Computed values

DFT-LDA run on GaB2N2P (P3m1) finished: lattice constant a = 2.983 Å, lattice constant c = 7.389 Å, density = 4.384 g/cm³, mean distance to the nearest neighbour = 1.640 Å
DFT (PBE) run on Tm2Co3Ga9 (Cmcm, no. 63) finished: lattice constant a = 12.70 Å, lattice constant b = 7.361 Å, lattice constant c = 9.374 Å
PBE+D3(BJ) run on MoAsI (R3m, no. 160) finished: lattice constant a = 3.404 Å, lattice constant c = 19.05 Å, density = 7.758 g/cm³, mean distance to the nearest neighbour = 2.621 Å, shortest distance from As to its first shell of neighbours = 2.552 Å, longest distance from As to its first shell of neighbours = 2.552 Å
DFT (PBE) run on Ga2AlAs2Sb (Cm), -2.25% uniaxial strain along [001] finished: lattice constant a = 13.85 Å, lattice constant b = 4.205 Å, lattice constant c = 5.755 Å, density = 4.771 g/cm³, mean distance to the nearest neighbour = 2.508 Å, shortest distance from Ga to its first shell of neighbours = 2.489 Å
DFT (PBEsol) run on SiSn (P6_3mc, no. 186), uniaxially strained by -1% along [1-100] finished: lattice constant a = 4.197 Å, lattice constant c = 6.972 Å, density = 4.555 g/cm³, mean distance to the nearest neighbour = 2.581 Å, shortest distance from Sn to its first shell of neighbours = 2.581 Å, longest distance from Sn to its first shell of neighbours = 2.604 Å
DFT (PBE) run on NaSc2AuO4 (C2/m, no. 12) (remark: doubtful) finished: lattice constant a = 12.71 Å
DFT (PBEsol) run on TaNbN2 (P-6m2, no. 187) finished: lattice constant a = 2.928 Å, lattice constant c = 5.727 Å, density = 11.79 g/cm³, mean distance to the nearest neighbour = 2.214 Å, shortest distance from Ta to its first shell of neighbours = 2.213 Å, longest distance from Ta to its first shell of neighbours = 2.213 Å
DFT (PBEsol) run on TiN finished: lattice constant a = 4.210 Å, density = 5.506 g/cm³, mean distance to the nearest neighbour = 2.105 Å; vs experimental value: a = 4.244 Å, density = 5.4 g/cm³ (face-centred cubic, 298 K)